adlayer of CH3 on Al-terminated D023-ZrAl3(110), 1.47 nm² cell; rev-vdW-DF2 (remark: the surface itself rearranges; at best metastable in rev-vdW-DF2; may be far too high, as forms that rebuild the surface were set aside); work function (12.2 per nm²) 4.28 eV; mean Bader charge per adsorbate (12.2 per nm²) -0.76 e